First-principles data

* orthorhombic CsLa2CuSe3S (Cmcm, No. 63): r²SCAN+rVV10 electron mass (along a) 0.36 m_e, electron mass (along b) 0.86 m_e, electron mass (along c) 1.6 m_e
* monoclinic Ba4InIr3O12 (C2/m, No. 12): r²SCAN log moment slope with log volume 1.37, hydrostatic bulk modulus 120 GPa
* Rb2KNbOF5 (I4mm): r²SCAN field gradient Vzz (O) -5.20 ×10²¹ V/m², field gradient's asymmetry (O) 0.00, quadrupole coupling size (O) 3.22 MHz, highest NQR line (O) 0.965 MHz
* tetragonal LaCu2Ge3 (I4/mmm, No. 139): r²SCAN formation energy -0.43 eV/atom